Calculated properties

Formula & Symmetry & Functional & Remark & Result \\
\hline
HfTi2V & P4/mmm & r²SCAN & - & wavelength of the dip in reflectivity 480 nm; R at the reflectance dip 46 % \\
intermetallic SrAg₂InGa & Imm2 & r²SCAN & - & reflectivity for light of wavelength 450 nm 62 %; reflectivity for light of wavelength 550 nm 66 %; reflectivity for light of wavelength 633 nm 61 %; reflectivity for light of wavelength 650 nm 62 % \\
SrAg2Se2 & R-3m & r²SCAN & - & formation enthalpy -0.96 eV/atom \\
intermetallic ZrNb₄Mo & C2/m & r²SCAN & - & principal component of the electric field gradient at the zirconium site 2.63 ×10²¹ V/m²; quadrupole asymmetry parameter for zirconium 0.27; Zr quadrupolar coupling magnitude 11.2 MHz; maximum zirconium nuclear quadrupole resonance (NQR) frequency 3.31 MHz; principal component of the electric field gradient at the molybdenum site 4.78 ×10²¹ V/m²; quadrupole asymmetry parameter for molybdenum 0.42 \\
strontium calcium ruthenium oxide (Sr₃Ca₃Ru₄O₁₄) & P1 & r²SCAN & - & shortest Ru–O distance 1.94 Å; shortest Ca–O distance 2.28 Å; shortest Sr–O distance 2.36 Å \\
YIr4Zn8 & I4/mmm & r²SCAN & metallic, and in good metals electrons carry most of the heat & bulk-to-shear modulus ratio 2.25; longitudinal acoustic velocity 4.51 km/s; transverse acoustic velocity 2.38 km/s; mean sound speed 2.66 km/s; T_Debye 318 K; minimal lattice thermal conductivity (k_min) 0.83 W/mK \\
Y2Fe3Rh2B4 & Fmmm & r²SCAN & - & total magnetic moment per atom 0.00 μB/atom \\
gold indium sulfide (AuInS₂) & P6₃/mmc & r²SCAN & - & density-of-states mass of conduction electrons 0.23 m_e; NC (300 K) 2.7e+18 per cm³; CB1–CB2 separation 1.17 eV; hole effective mass mp* 0.65 m_e; density-of-states mass md* for holes 4.0 m_e; effective density of states in the valence band at 300 K 2e+20 per cm³ \\
rhodium titanium sulfide (RhTi₄S₈) & C2/m & r²SCAN & - & principal component of the electric field gradient at the rhodium site 2.63 ×10²¹ V/m²; quadrupole asymmetry parameter for rhodium 0.77 \\
C13H10BrNO2 & P-1 & HSE06 & - & calculated lowest direct bandgap 3.07 eV; calculated band gap with SOC 3.04 eV \\
Mn₂Sb₂O₇ & P3₁21 & r2SCAN+U & - & effective density of states in the valence band at 300 K 2.4e+20 per cm³; spacing between the uppermost valence band and the next one of like spin 0.00 eV; energy distance to the opposite-spin VBM 0.59 eV \\
praseodymium aluminum silicide (Pr₃Al₄Si₆) & P3̄m1 & r²SCAN & - & bulk elastic modulus 81 GPa \\